Calculated properties

Compound, Space group, Method, Result, experiment
Se2O4, P-1, r2SCAN+D4, ρ_calc 4.06 g/cc; decomposition energy (negative if stable) 88 meV per atom, "Se2O4 (selenolite, tetragonal, P42/mbc): density 4.161 g/cm³ (299 K, X-ray diffraction)"
ordered Ba0.75Ca0.25Se, No. 164, r²SCAN, calculated band gap E_g 1.98 eV, -
Ba2FeSnO6, I4/mmm, r²SCAN, net magnetic moment μ 0.40 μB per atom, -
alpha-Bi2Se3, -, "r2SCAN+rVV10, under hydrostatic pressure", bulk modulus under hydrostatic pressure 31 GPa, -
HgSn3, No. 166, r2SCAN+rVV10, ρ_calc 8.78 g/cc; decomposition energy (negative if stable) 126 meV per atom; cohesion energy 2.66 eV atom⁻¹; D(E_F) 0.48 per eV per atom, -
Na2RuNbO6, No. 12, r2SCAN+rVV10, ρ_calc 4.96 g/cc; decomposition energy (negative if stable) 6 meV per atom; cohesion energy 5.38 eV atom⁻¹; D(E_F) 0.04 per eV per atom, -
Mn2PO3N, No. 8, r2SCAN+rVV10, maximum local moment m_max 3.93 μ_B; saturation magnetization 0.00 T; magnetic energy difference ΔE = E_other − E_FM (lowest-energy other order) -103 meV per magnetic atom, -
Na2ZnSnO4, No. 7, GGA-PBE, ΔH_f -1.56 eV atom⁻¹, -
Rb2MgNiBr6, P-3m1, r2SCAN+rVV10, maximum local moment m_max 1.49 μ_B; saturation magnetization 0.00 T; magnetic energy difference ΔE = E_other − E_FM (lowest-energy other order) -116 meV per magnetic atom, -
K2CuAs, No. 63, GGA-PBE, calculated band gap E_g 1.02 eV, -
Cu2SiSe3, No. 36, HSEsol, mean atomic volume 20.3 Å3/atom, -
Tl3MoCl5, Aem2, r2SCAN+U+rVV10, ΔH_f -1.10 eV atom⁻¹, -
Li2TeI6, No. 162, r2SCAN+rVV10, decomposition energy (negative if stable) -20 meV per atom, -
Ba2CeF8, I4/mmm, r²SCAN, ΔH_f -4.10 eV atom⁻¹, -
LaCu2O4, C2/c, r²SCAN, mean atomic volume 12.0 Å3/atom, -
Rb3Ru2Br9, No. 160, r²SCAN, net magnetic moment μ 0.00 μB per atom, -